First-principles data

Task: estimate the DFT (PBEsol) result for WSiC₂ (R3m).
Answer: electronic DOS in a window of about ±0.2 eV centered on the Fermi energy 0.401 states/eV per atom, average Fermi velocity 3.432 10⁵ m/s, Drude plasma energy ħω_p averaged over directions 3.596 eV, intraband plasma energy for polarisation parallel to the basal plane 3.879 eV, free-carrier plasma energy in the c direction 2.949 eV and bulk resistivity × MFP, directional mean 15.44 10⁻¹⁶ Ω m²